{"formula": "TlMgLiF4", "sg": "I4mm", "xc": "optB88-vdW", "volume per atom [A^3/atom]": 15.8}